According to r²SCAN, Pd2Pt3Zn4 in P-3m1 (remark: metallic, and in good metals electrons carry most of the heat) has a K/G of 3.62, a speed of sound (longitudinal) of 4.27 km/s, a transverse speed of sound of 1.92 km/s, a mean sound velocity vm of 2.16 km/s, a Debye temperature TD of 266 K and a κL,min of 0.77 W m⁻¹ K⁻¹.
At the r²SCAN level, monoclinic PdAg₄Au₃ in C2/m, monoclinic shows a Pd 4d partial density of states at the Fermi level per eV per Pd atom of 0.32, an Ag 4d partial density of states at the Fermi level per eV per Ag atom of 0.038 and an Au 5d partial density of states at the Fermi level per eV per Au atom of 0.10.
According to r2SCAN+rVV10 shifted to the HSE06 gap, triclinic C₁₀H₇ClN₄O₇ in P1̄, triclinic has a n∞ of 1.80, an ε∞ of 3.26, an index of refraction at 589 nm of 1.87, a Δn(λ → ∞) of 0.345, a Δn at 589 nm of 0.408 and an Abbe value of 16.
According to r²SCAN, BaBiTaO6 in P-31c has a ΔEf of -2.34 eV/atom.
At the r2SCAN+rVV10 shifted to the HSE06 gap level, Sr8AgBi5 in I-4 shows an ordinary index no at 589 nm (E ⊥ c) of 3.66 and a refractive index n in the crystallographic c direction at λ = 589 nm of 3.14.
According to r²SCAN, tetragonal CuAl₂O₄ (copper aluminate) in I4₁/amd, tetragonal has a K/G of 2.28, a speed of sound (longitudinal) of 8.38 km/s, a transverse speed of sound of 4.41 km/s, a mean sound velocity vm of 4.93 km/s, a Debye temperature TD of 697 K and a κL,min of 2.2 W m⁻¹ K⁻¹.
At the r²SCAN level, LaYMg2 in P4/mmm shows an average net Bader charge per La atom of 0.51 e, an average net Bader charge per Y atom of 1.00 e and an average net Bader charge per Mg atom of -0.75 e.
According to r²SCAN, B2 lead sulfide has an average Bader volume of Pb of 22.8 Å³ and an average Bader volume of S of 25.3 Å³.
At the r2SCAN+rVV10 level, CaLaAgSe3 in Cmcm shows a stiffness matrix element C11 of 102 GPa, a stiffness matrix element C12 of 34.1 GPa, a stiffness matrix element C13 of 25.1 GPa, a stiffness matrix element C22 of 74.6 GPa, a stiffness matrix element C23 of 31.7 GPa and a stiffness matrix element C33 of 76.3 GPa.
According to r²SCAN, monoclinic SrPt₂In₂ in P2₁/m, monoclinic has a real part of the dielectric constant at a wavelength of 633 nm of -11 and an imaginary part of the dielectric function at 633 nm of 16.
According to r²SCAN, tetragonal Ti₂VCoIr₂Al₂ in P4̄m2, tetragonal has a mean atomic volume of 14.0 Å^3/atom.
At the r²SCAN level, rhombohedral SrCa₆O(PO₄)₄ in R3̄m, rhombohedral shows a K0 of 100 GPa.
At the r2SCAN+U level, monoclinic BaCo₂(PO₄)₂·H₂O in C2, monoclinic shows a ⟨μ_spin(Co)⟩ including induced moments of 3 μ_B.
At the r2SCAN+rVV10 level, CeUH2Cl4 in P-6m2 shows an average Bader volume of Ce of 18.6 Å³, an average Bader volume of U of 20.0 Å³, an average Bader volume of H of 7.5 Å³ and an average Bader volume of Cl of 29.8 Å³.
According to r2SCAN+rVV10, tetragonal BaHg₃Sb in I4mm, tetragonal has a DOS at EF with SOC of 0.19 per eV per atom.
At the r²SCAN level, paracostibite cobalt antimony sulfide shows a conduction-band effective mass of 0.74 m0.